Simulation summary

When the reaction Rh(C2H4)2(acac)* → Rh(C2H4)2* + acac* on Rh(111) precovered with 11.4 Al per nm² (1.57 nm² cell, acac: acetylacetonate) is calculated with rev-vdW-DF2 (remark: the layer has a lower arrangement that the search missed; the surface itself rearranges; the search may have missed a lower arrangement of the layer), the Rh-C distance in the transition state (breaking bond) is 2.69 Å, the magnitude of the transition state's imaginary frequency (rigid slab) is 86 cm-1, the net Bader charge on the adsorbate in the transition state is -4.94 e and the zero-point correction to the forward barrier is -0.03 eV. When boundary diffusion of In in fcc Ir along the Σ11 (113)[1$\bar{1}$0] symmetric tilt boundary is calculated with RPBE (remark: the same calculation in r2SCAN missed its lab check), the activation energy including any defect formation (along [1-10]) is 2.55 eV, the activation energy including any defect formation (along [33-2]) is 3.38 eV, the activation energy in the easiest direction minus the bulk's is -1.12 eV and the activation energy in the easiest direction minus the bulk's, plus the segregation energy is -1.58 eV. When the ligand transfer F* + ZrCl4 → Cl* + ZrFCl3, which hands Cl to a top Li atom (originally bonded to 5 F) on (100) LiF (surface unit cell of 1.18 nm²) is calculated with HSE06-D3(BJ)//r2SCAN+rVV10 (remark: not checked against measurements), the adsorption energy before reaction (negative if bound) is -1.30 eV and the reaction energy (from the separated reactants to the separated products) is -0.03 eV. When H2O attack on the Si-P bond of SiF$_3$-PH$_2$ (P-doped Si cluster model) in aqueous solution, leading to its cleavage (associative route in pure H₂O, 3 explicit waters in addition to the reactants) is calculated with ωB97M-V/C-PCM//B3LYP-D4 (remark: this method missed its lab check; no saddle was found, so a constrained structure stands in for it), the Gibbs energy of the first transition state relative to the separated reactants (Si-O forms, 25 °C) is 30.7 kJ/mol and the Gibbs energy of the fourth transition state relative to the separated reactants (Si-O forms, 25 °C) is 14.1 kJ/mol. When phosphorus incorporated on the gallium sublattice (P$_\text{Ga}$) in gallium aluminum arsenide Ga$_7$AlAs$_8$ [#216] (chemically ordered alloy, 4a site, 4 As neighbors, mean bond length 2.46 Å) is calculated with HSE06, the zero phonon line (electron capture at charge +2) is 0.76 eV, the relaxation energy (electron capture at charge +2) is 0.18 eV, the mean phonon energy (electron capture at charge +2) is 23 meV, the lower bound on the Huang Rhys factor (electron capture at charge +2) is 8.0, the classical barrier to nonradiative capture (electron capture at charge +2) is 0.47 eV and the emission peak if radiative (electron capture at charge +2) is 0.58 eV. When an aluminum–boron defect pair (Al$_\text{Si}$–B$_\text{Si}$) in sinoite (Si$_2$N$_2$O) (charge +1, spin 3/2, about C1 symmetry, nucleus: Si with 1 O at 1.61 Å and 3 N at 1.69 to 1.78 Å, 1.78 Å from the atom with the most spin) is calculated with r2SCAN on HSE06 geometries, the net spin on the atom (in its Voronoi cell) is -0.005 electrons. We ran PBEsol on wurtzite AlN with Mg on 16.7% of the cation sites and Si on 16.7% of the cation sites ((0001) film at 0% biaxial strain, one quasi-random Al32Mg8Si8N48 cell, uniform polarization reversal through the layered hexagonal structure) (remark: not checked against measurements) and found that its switching barrier is 395.2 meV per formula unit, its energy of the reversed state relative to the start, with the dopants left in place is 0.8 meV per formula unit and its spontaneous polarization (half the charge switched along c) is 133.3 μC/cm². We ran ωB97M-V/SMD//B3LYP-D4 on the aqueous oxidation of the Si-H bond of SiH(SiH3)2-H (a cluster model of silicon) by H2O2 (6 further explicit waters, etchant at 1 mol/L, multistep oxidation) (remark: this method missed its lab check; the change with temperature is unreliable) and found that its Gibbs energy barrier at 80 °C (largest rise from the reactants or any minimum reached first) is 155.3 kJ/mol and its log10 of the Eyring rate per bond in s⁻¹ (80 °C, 1 mol/L of etchant) is -10.1. We ran harmonic transition-state theory on rev-vdW-DF2 on the reaction MoH2Cp2* → MoH2(cyclo[CCHCHCHCH])(Cp)* + H* on Mo/N-terminated β-Mo2N(001) (remark: this method missed its lab check on barriers; an adsorbate's ring lies on the surface, and has nearly left its metal; it probably has a faster way to split) and found that its log10 of the forward rate constant in s⁻¹ (200 °C) is 8.7, its log10 of the forward rate constant in s⁻¹ (300 °C) is 9.4, its log10 of the forward rate constant in s⁻¹ (400 °C) is 9.9 and its log10 of the backward rate constant in s⁻¹ (300 °C, per site at unit coverages) is 5.6. When CH$_3$CHOH adsorbed on Ru(0001) precovered with 1.3 dmbd per nm² (1.59 nm² cell, dmbd: 2,3-dimethylbutadiene) is calculated with RPBE//rev-vdW-DF2 (remark: the same calculation in rev-vdW-DF2 missed its lab check on clean surfaces), the formation energy (against CH4(g), H2O(g) and H2(g)) is 2.78 eV. We ran HSE06 ΔSCF on a Ge atom (bonded to 3 Ge at 2.48 to 2.54 Å; 4.7 Å from the defect's centre; 2.1 Å into the Ge from the interface) at interstitial H (charge -1; 5.0 Å into the Ge from the interface) in a stack of GeO$_2$/Ge(001) (remark: atoms' shifts narrowly missed their lab check; one small model of the interface) and found that its core-level Ge 2p binding-energy shift (relative to the same atom without the defect) is -0.86 eV. We ran r²SCAN on the W vacancy on Si-terminated C11b WSi2(112) (top atoms shifted to the lowest form found in the cut's own cell) (remark: not checked against measurements; its lowest form is Si vacancy plus W vacancy plus Si adatom; a lower path may exist; may depend on the cell's size; this form of the face wouldn't be stable in equilibrium) and found that its magnitude of the saddle's imaginary frequency (across [11-1]) is 2.2 THz. When the band of the symmetric Si-C stretch of CH3 bonded to Si (mixed with the symmetric Si-O stretch of O bonded to two Si; one mode per cell) at the reacting site before the step O-SiMe3* + Si2Cl6 → O-Si(SiCl3)Cl2* + SiMe3Cl (earlier: SiMe3(NMe2) binds at O-H and loses NMe2 as HNMe2; SiCl3 = trichlorosilyl) on hydroxylated (101) face of α-cristobalite SiO$_2$ with 4.9 OH nm⁻² present as single silanols (1.6 nm² supercell) is calculated with PBEsol (remark: not checked against measurements; less sure, as it couples to atoms that were held), the infrared intensity (per cell, field normal to the surface) is 3.2 km/mol. When one additional F atom incorporated in an amorphous W$_2$C matrix (for 50% equilibrium filling of the most stable site under ideal F$_2$ gas, averaged over the simulated samples) is calculated with RPBE on rescaled r2SCAN geometries (remark: not checked against measurements; the glass itself settled at a site, which makes this unsure; a most stable site has a host atom moved to another place, and a lower one may have been missed; the search's rougher settings may have chosen the wrong site or path; a learned potential made the glass), the log10 of the gas pressure in bar (25 °C) is -39.2, the log10 of the gas pressure in bar (100 °C) is -29.6 and the log10 of the gas pressure in bar (400 °C) is -12.7. We ran optB86b-vdW on r2SCAN geometries on dissolved Cr in WC [P-6m2] (rich limits set by the pure elements or spontaneous vacancies, ignoring other compounds) (remark: not checked against measurements) and found that its equilibrium activation energy of diffusion as an interstitial, from its most stable site (W-rich) is 9.45 eV and its equilibrium activation energy of diffusion as an interstitial, from its most stable site (C-rich) is 9.94 eV. When an In atom (bonded to 6 O at 2.07 to 2.53 Å) in amorphous indium-gallium oxide (1:1 In:Ga) (undefected host, quenched structure no. 7) is calculated with r2SCAN with semicore states (remark: such values missed their lab check, which had only other elements; a learned potential made the glass), the quadrupole coupling C_Q of ¹¹⁵In is 303 MHz. When Ne/1H-MoSe$_2$ (one Ne atom, free-standing monolayer, one top-side V_Se) (at the in-pore minimum) is calculated with r2SCAN+rVV10 (remark: new bonds form within the sheet), the widening of the opening (mean in-plane move of the nearest Mo atoms away from the guest) is 0.20 Å, the largest displacement of an atom of the sheet is 1.60 Å and the net spin moment is 0.00 μB. When an unsupported 6-cation-layer ZrO$_2$ ($\bar{1}$11) slab cleaved from the monoclinic P21/c phase (bare, 1 La_Zr + 1 H_i per 44 Å² cell, dopants in the surface cation layer) is calculated with r2SCAN+rVV10 (remark: not checked against measurements), the mean change on doping in the bond vectors of cation layer 1 (counted from the face near the dopants) is 0.29 Å, the mean change on doping in the bond vectors of cation layer 2 (counted from the face near the dopants) is 0.08 Å, the mean change on doping in the bond vectors of cation layer 3 (counted from the face near the dopants) is 0.02 Å, the mean change on doping in the bond vectors of cation layer 4 (counted from the face near the dopants) is 0.01 Å, the mean change on doping in the bond vectors of cation layer 5 (counted from the face near the dopants) is 0.00 Å and the mean change on doping in the bond vectors of cation layer 6 (counted from the face near the dopants) is 0.00 Å. When an O atom (bonded to 4 Zn; 2.74 Å from the defect) at two interstitial H from a split H2 (charge 0; as one H on metal and a hydroxyl; the metals nearest to either H are Zn at 1.7 Å, Zn at 1.7 Å, Zn at 2.3 Å, Zn at 2.4 Å and Zn at 2.6 Å) in amorphous In-Zn oxide (In:Zn = 1:5) is calculated with HSE06 on r2SCAN geometries (remark: such values missed their lab check; a learned potential made the glass), the quadrupole coupling C_Q of ¹⁷O is 2.14 MHz. When a top Sn atom (originally bonded to 6 F) carrying 2 HCOO (the surface has 2 F fewer) on (001) SnF$_4$ (surface unit cell of 1.65 nm²) is calculated with r2SCAN+rVV10, the Bader charge of the Sn atom is 2.78 e, the total Bader charge of the ligands is -1.12 e, the outward displacement of the Sn atom is 0.51 Å, the length of the Sn atom's shortest bond to the surface is 2.05 Å and the number of the Sn atom's remaining bonds to the surface is 4. We ran PBEsol on r2SCAN+rVV10 geometries on a shorted capacitor of wurtzite AlN (0001) between Ti-ended TiN(111) electrodes (8 cation planes thick, rock-salt TiN strained to fit the film, abrupt single-domain model, with 2/3 N added for each outermost cation at its top interface) (remark: not checked against measurements; an electrode reconstructed) and found that its difference between the polarities in the two interfaces' mean electron barrier (polarized up minus down) is -0.20 eV and its energy difference between the polarities (polarized up minus down) is -3.32 J/m². We ran TASK on an O vacancy with added F near the interface of Al2O3 on Ga-terminated GaAs(001) (0.1 Å into the amorphous Al2O3 from interface 1, the upper cation-terminated (001) face of GaAs against Al2O3) (remark: one site in one model; the same calculation in HSE06 missed its lab check) and found that its transition level above valence band of GaAs (+1/-1) is 1.07 eV. We ran PW6B95-D3(BJ)//ωB97X-D3(BJ) on the gas-phase formation of W(C$_2$H$_5$)(CH$_3$)$_5$ and Zn(C$_2$H$_5$)(CH$_3$) from W(CH$_3$)$_6$ and Zn(C$_2$H$_5$)$_2$ via ligand exchange (remark: not checked against measurements) and found that its transition-state enthalpy at 298 K (relative to the separated reactants, singlet path, step 1 of 2) is -2.0 kJ/mol. We ran RPBE on substitutional magnesium (Mg$_\text{Ge}$) in diamond-cubic Ge [#227] (at the measured lattice, charge -2, Td symmetry, local vibrational mode: the only one, 3-fold degenerate) (remark: the cell may be too small) and found that its harmonic wavenumber (64-site cell, one k-point) is 381 cm-1. When a free-standing 0.78 nm thick (101) film of Ta2Si [I4/mcm] (12 atomic layers, both faces Ta-terminated and cut 0.34 Å above the next Si layer, 300 K, current along [010]) is calculated with RPBE on rescaled r2SCAN geometries (remark: not checked against measurements), the ballistic conductance per width is 3.86 G₀/nm, the ballistic conductance per cross-sectional area is 0.379 ×10¹⁵ S/m², the ratio to the bulk's ballistic conductance per area is 0.944 and the ratio to the bulk's conductivity (at the same constant relaxation time) is 0.556. We ran ωB97M-V/SMD//B3LYP-D4 with 12 explicit outer waters plus a DLPNO-CCSD(T) correction found without them on the aqueous equilibrium [Hf(OH)4(H2O)2] + C6H6O ⇌ [Hf(C6H5O)(OH)3(H2O)2] + H2O (ligand, in any protonation state: phenolate) (remark: not checked against measurements, and ωB97M-V/SMD's mean absolute error on binding constants is 2.5 log units) and found that its log10 of the equilibrium constant at 25 °C is 2.4. We ran rev-vdW-DF2 on solid Hf2(C7H17N2O)2(OEt)6 (C7H17N2O has SMILES CN(C)CC([O-])CN(C)C) (molecular lattice, sp. gr. P$\bar{1}$, primitive-cell Z = 2, hypothetical packing borrowed from the Ti congener, ordered version of a disordered structure) and found that its mean Hf-O bond length is 2.050 Å, its mean Hf-N bond length is 2.512 Å, its mean bridged Hf-Hf distance is 3.528 Å, its shortest intermolecular O-H contact is 2.34 Å, its shortest intermolecular C-H contact is 2.65 Å and its shortest intermolecular H-H contact is 2.19 Å. We ran rev-vdW-DF2 on atomic S on the Mo(321) stepped surface (1.8 S atoms per nm², energetically preferred site) (remark: this method missed its lab check on pure metals) and found that its adsorption energy (S taken from gaseous H2S minus H2, negative if exothermic) is -2.96 eV. We ran B3LYP-D4/C-PCM with no outer waters on [Zr(C$_7$H$_5$O$_3$)(OH)$_3$(H$_2$O)$_2$]⁰(aq) (distorted octahedral, singlet, ligand bound by 1 carboxyl O, protonated at phenolic O; ligand, in any protonation state: salicylate) and found that its O-H bond length of the most positive H is 0.970 Å, its zero-point energy is 508.5 kJ/mol and its coordination number of Zr is 6. We ran r²SCAN on one additional B atom incorporated in an amorphous WSi$_2$ matrix (in one cell, at the highest saddle of the easiest endless path, with nearby atoms Si 1.96, Si 2.03, W 2.16, W 2.28, W 2.50 Å away) (remark: a learned potential made the glass) and found that its Bader charge of B is -1.13 e, its rough partial volume of B is 7.3 Å³ and its largest displacement of a host atom (one of Si) is 1.11 Å. When the Pt(CH$_3$)$_2$(CO)$_2$/H$_2$O$_2$ process for Pt, Pt(CH$_3$)$_2$(CO)$_2$(g) + 7 H$_2$O$_2$(g) → Pt(s) + 2 CO$_2$(g) + 2 CO(g) + 10 H$_2$O(g) is calculated with rev-vdW-DF2 (remark: this method missed its lab check, putting depositions too far uphill), the electronic reaction energy is -20.90 eV, the reaction free energy with each gas at 1 bar (200 °C) is -24.82 eV, the reaction free energy with each gas at 1 bar (300 °C) is -25.59 eV and the reaction free energy with each gas at 1 bar (400 °C) is -26.34 eV. When the recoil ejection of C from the surface of diamond(111), with one H on each top C atom (outward normal recoil of C (4 C-C surface bonds, depth 1.59 Å below the top atom), cell area 0.88 nm², 0 K) is calculated with r2SCAN+rVV10 on r2SCAN geometries (remark: the same calculation in r2SCAN missed its lab check on differences between elements' cohesive energies), the frozen-atom removal energy (to take neutral C far away with every atom frozen) is 15.32 eV.